First-principles data

We ran PBEsol on ordered MgSn0.5Ge0.5O3 in R3 and found that its computed band gap is 2.59 eV.